| Compound | System | Method | Remark | Result |
|---|---|---|---|---|
| isolated Al atom on a single MoTe2 layer | unreacted with the surface | PBEsol | the same calculation in r2SCAN+rVV10 missed its lab check | E_bind vs. free atom (> 0 if bound) 1.57 eV |
| Te-substituted BP (F-43m, 1.56% Te occupancy on the P site, 6.7×10²⁰ cm⁻³) | neutral dopants arranged periodically, fixed undoped r2SCAN cell, without spin-orbit interaction | r2SCAN | not checked against measurements | rms electron–impurity matrix element times supercell volume at momentum transfer 0.69 Å⁻¹, 0.04 eV from the band edge 19 eV Å³ |